The Ga$_{N}$ defect in CN in Pnnm, orthorhombic (1/24 substitution) was studied in hybrid DFT (HSE06), where its lattice parameter a equals 3.918 Å, its lattice constant b equals 5.347 Å, its c equals 2.389 Å, its avg. dopant–NN distance (3 neighbors) equals 1.831 Å and its atomic volume change ΔΩ/Ω$_0$ equals 3.106 %.